{"compound": "KNaPdH4", "space_group": "I-4m2", "method": "PBEsol", "conduction-band effective mass [m_0]": 0.61}
{"compound": "Ge3Si3N8", "space_group": "Pm", "system": "neutral Ge vacancy (site 1 of 3), 28-atom cell", "method": "HSEsol", "calculated largest gap near E_F [eV]": 2.479, "calculated energy of the lowest unoccupied state relative to the highest occupied state [eV]": 0.000, "total spin magnetic moment of the cell [μB]": 3.999, "maximum local spin moment [μB]": 0.779}
{"compound": "RuCuAl4(11-20) slab", "space_group": "R-3m", "system": "6.1 Å thick film", "method": "PBEsol", "γ_surf [J/m^2]": 1.53}
{"compound": "NaLi2S3", "space_group": "Amm2", "method": "PBE+D3(BJ)", "remark": "doubtful: it includes the strain energy of another functional's geometry", "mixing enthalpy with respect to P-62m NaS and P-62m LiS [meV per atom]": 42.39}
{"compound": "SnS2", "space_group": "Fd-3m", "system": "(001) surface, 10.6 Å film", "method": "HSE06@PBE", "calculated band gap [eV]": 1.74, "measured": "bulk SnS2 (P-3m1): band gap = 2.2 eV (298 K, direct)"}
{"compound": "PbBi", "space_group": "P4/mmm", "method": "r²SCAN+SOC", "DOS within ~0.2 eV of E_F [states/eV per atom]": 0.499, "mean magnitude of the group velocity on the Fermi surface [10⁵ m/s]": 10.06}
{"compound": "petříčekite (copper diselenide)", "method": "PBE", "DOS within ~0.2 eV of E_F [states/eV per atom]": 0.475}
{"compound": "SnSiO4", "space_group": "Pc", "system": "(010) surface, 16.0 Å film", "method": "HSE06@PBE", "E_vac − E_CBM [eV]": 5.16}